compound; space group; system; theory; average volume per atom [Å³ per atom]
YRh2B2C; I4/mmm, no. 139; spin-restricted; r2SCAN; 12.2